Computed values

Crystal & Symmetry & Case & Method & Remark & Result \\
\hline
monoclinic HfO2 & P21/c & Sn on Hf's site next to W on Hf's site, charge +1, spin 1/2, about C1 symmetry, nucleus: O with 1 W at 1.97 Å and 2 Hf at 2.10 to 2.17 Å, 1.97 Å from the atom with the most spin & hybrid DFT (HSE06) & - & ¹⁷O Fermi contact term 0.26 MHz; ¹⁷O anisotropic HFCC A$_{aniso}$ (A∥ = A$_{iso}$ + 2A_aniso) -5.71 MHz; C$_Q$(¹⁷O) -2.98 MHz; nuclear quadrupole coupling asymmetry η 0.52; spin-up minus spin-down electron count in the atom's Voronoi cell 0.037 electrons; spin-up minus spin-down p occupation in the atom's PAW sphere 0.012 electrons \\
α-Al$_2$O$_3$ & R$\bar{3}$c & Hg at the Al position, charge +2, spin 1/2, about C1 symmetry, nucleus: O with 3 Al at 1.89 to 2.02 Å and 1 Hg at 2.00 Å, 2.82 Å from the atom with the most spin & r²SCAN on HSE06 geometries & in a test radical the isotropic part was over 25% off the all-electron value & ¹⁷O Fermi contact term -10.5 MHz; ¹⁷O anisotropic HFCC A$_{aniso}$ (A∥ = A$_{iso}$ + 2A_aniso) -7.53 MHz \\
ordered Hf$_{0.5}$Zr$_{0.5}$O$_2$ & Pc & Mn at the Hf position, polar orthorhombic phase, Hf and Zr in alternate (001) planes, charge +1, spin 2, about C1 symmetry, nucleus: O with 1 Mn at 1.87 Å and 2 Zr at 2.07 to 2.22 Å, 1.87 Å from the atom with the most spin & hybrid DFT (HSE06) & a state with opposed spins is lower; the ground state is unsure & ¹⁷O Fermi contact term -0.78 MHz; ¹⁷O anisotropic HFCC A$_{aniso}$ (A∥ = A$_{iso}$ + 2A_aniso) 3.28 MHz; C$_Q$(¹⁷O) -4.94 MHz; nuclear quadrupole coupling asymmetry η 0.53; spin-up minus spin-down electron count in the atom's Voronoi cell 0.005 electrons; spin-up minus spin-down p occupation in the atom's PAW sphere -0.008 electrons \\